Computed values

Crystal, Space group, Case, Functional, Remark, Isotropic component of the ¹⁷⁷Hf hyperfine tensor [MHz], ¹⁷⁷Hf anisotropic hyperfine parameter b (A∥ = a + 2b) [MHz]
monoclinic HfO2, P21/c, "C on O's site next to Nb on Hf's site, charge -2, spin 1/2, on the O site with 4 Hf at a mean 2.20 Å, about C1 symmetry, nucleus: Hf with 7 O at 2.05 to 2.27 Å, 3.43 Å from the atom with the most spin", DD-PBE0 on HSE06 geometries, hardly checked against measurements for such a metal; the isotropic part lacks core polarization, 10.2, -0.21